DFT results

formula	symmetry	functional	result
ordered AlAs0.75P0.25	P-43m, #215	DFT-LDA	shear modulus (VRH average) 42.78 GPa; Young's modulus (Voigt–Reuss–Hill average) 108.8 GPa; largest normal-mode wavenumber at the simulation cell's Brillouin-zone center 402.1 cm⁻¹; energy of mixing ΔE_mix (reference states: AlP and AlAs, both in space group F-43m) 4.848 meV/atom; Poisson's ratio (Hill) 0.271; empirical-model Hv 6.459 GPa
ordered Mg0.5Zn0.5Se	P-4m2, #115	GGA-PBEsol	shear modulus (VRH average) 19.70 GPa; Young's modulus (Voigt–Reuss–Hill average) 52.87 GPa; largest normal-mode wavenumber at the simulation cell's Brillouin-zone center 303.6 cm⁻¹; energy of mixing ΔE_mix (reference states: ZnSe and MgSe, both in space group F-43m) 16.15 meV/atom; Poisson's ratio (Hill) 0.342; aggregate compressional wave velocity V_P 4.394 km/s